First-principles data

| Formula | Symmetry | Theory | Result |
|---|---|---|---|
| trigonal POF$_{3}$ (phosphoryl fluoride) | No. 164 | r²SCAN+rVV10 | electron mass (in the ab plane) 0.64 m_e; electron mass (along c) 0.65 m_e |
| triclinic CsCrSe$_{3}$ | No. 2 | r²SCAN+rVV10 | electron mass (at 6° from a) 1.6 m_e; electron mass (at 16° from the normal to the ab plane) 6.7 m_e |
| triclinic K$_{2}$Fe(SeO$_{4}$)$_{2}$·2H$_{2}$O | No. 2 | r²SCAN+U | electron mass (at 14° from a) 0.54 m_e; electron mass (at 13° from [111]) 0.59 m_e; electron mass (along [01−1]) 0.69 m_e |
| trigonal HgCrSbCl$_{6}$ | No. 149 | r²SCAN+U+rVV10 | electron mass (in the ab plane) 18 m_e; electron mass (along c) 9.5 m_e |
| orthorhombic Cu$_{2}$ZnGeSe$_{2}$S$_{2}$ | No. 42 | r²SCAN | electron mass (along b) 0.13 m_e; electron mass (along a) 0.13 m_e; electron mass (along c) 0.15 m_e |
| orthorhombic C$_{2}$H$_{4}$O$_{2}$ | No. 33 | r²SCAN+rVV10 | electron mass (along c) 7.3 m_e; electron mass (along b) 8.9 m_e; electron mass (along a) 18 m_e |
| tetragonal GeMoO$_{4}$ | No. 109 | r²SCAN+U | electron mass (in the ab plane) 0.73 m_e; electron mass (along c) 2.0 m_e |
| RbK3N4O12 | #155 | r²SCAN | electron mass (in the ab plane) 1.7 m_e; electron mass (along c) 4.6 m_e |
| monoclinic Sm$_{5}$O$_{4}$(SeO$_{3}$)$_{2}$Cl$_{3}$ | No. 12 | r²SCAN | electron mass (along b) 1.0 m_e; electron mass (at 2° from the normal to the ab plane) 1.7 m_e; electron mass (at 2° from a) 13 m_e |
| orthorhombic K$_{2}$NaScO$_{3}$ | No. 67 | r²SCAN | electron mass (along a) 0.42 m_e; electron mass (along c) 0.52 m_e; electron mass (along b) 0.52 m_e |
| triclinic Zn$_{2}$Mn(AsO$_{4}$)$_{2}$ | No. 2 | r²SCAN+U | electron mass (at 12° from [011]) 0.35 m_e; electron mass (at 9° from the normal to the bc plane) 0.36 m_e; electron mass (at 6° from [01−1]) 0.39 m_e |
| tetragonal Tl$_{2}$ZrF$_{6}$ | No. 136 | r²SCAN | electron mass (in the ab plane) 1.1 m_e; electron mass (along c) 0.73 m_e |
| tetragonal BaLaMgRuO$_{6}$ | No. 82 | r²SCAN | electron mass (in the ab plane) 2.8 m_e; electron mass (along c) 1.4 m_e |
| C13H15N3O3 | Cc | r²SCAN+rVV10 | electron mass (at 17° from c) 4.2 m_e; electron mass (along b) 12 m_e; electron mass (at 17° from the normal to the bc plane) 16 m_e |
| trigonal BaTaSbO$_{6}$ | No. 163 | r²SCAN | electron mass (in the ab plane) 0.53 m_e |
| monoclinic PbZr$_{3}$O$_{7}$ | No. 11 | r²SCAN | electron mass (along b) 0.89 m_e; electron mass (at 17° from a) 1.3 m_e; electron mass (at 17° from the normal to the ab plane) 2.7 m_e |
| monoclinic Ba$_{2}$SrMoO$_{6}$ | No. 12 | r²SCAN | electron mass (along b) 0.79 m_e; electron mass (at 12° from c) 0.90 m_e; electron mass (at 12° from the normal to the bc plane) 1.7 m_e |
| rhombohedral NiSi$_{64}$ | No. 166 | r²SCAN | electron mass (in the ab plane) 0.42 m_e; electron mass (along c) 0.34 m_e |
| Zr2Pd2InBi | I-42d | r²SCAN | electron mass (in the ab plane) 0.60 m_e; electron mass (along c) 0.61 m_e |
| orthorhombic CsLi$_{2}$Cl$_{2}$F | No. 63 | r²SCAN+rVV10 | electron mass (along b) 0.46 m_e; electron mass (along a) 0.48 m_e; electron mass (along c) 0.54 m_e |
| monoclinic Eu(NH$_{3}$)$_{2}$Br$_{2}$ | No. 12 | r²SCAN+rVV10 | electron mass (at 22° from [10−1]) 0.37 m_e; electron mass (across that direction) 0.42 m_e |
| Rb2SCl4 | I4/mmm | r²SCAN+rVV10 | electron mass (in the ab plane) 0.63 m_e; electron mass (along c) 47 m_e |
| tetragonal HgCd$_{3}$Te$_{4}$ | No. 121 | r²SCAN+rVV10 | electron mass (in the ab plane) 0.072 m_e; electron mass (along c) 0.074 m_e |
| tetragonal AuGaSe$_{2}$ | No. 84 | r²SCAN+rVV10 | electron mass (in the ab plane) 0.68 m_e; electron mass (along c) 1.1 m_e |